Calculated properties

| formula | case | theory | remark | log10 of the backward rate constant in s⁻¹ (300 °C, per site at unit coverages) | log10 of the reaction probability per collision from the gas (300 °C, if the layer doesn't block it) |
|---|---|---|---|---|---|
| SiH₃Cl* dissociation to SiH₂Cl* + H* on the Ni/Si termination of NiSi(111), EtCp-precovered at 1.9 nm⁻² | surface cell area 1.54 nm² | harmonic transition-state theory on optB88-vdW//rev-vdW-DF2 | the same calculation in rev-vdW-DF2 missed its lab check on clean surfaces' barriers; no saddle, as the path falls straight to the products | 0.0 | -1.0 |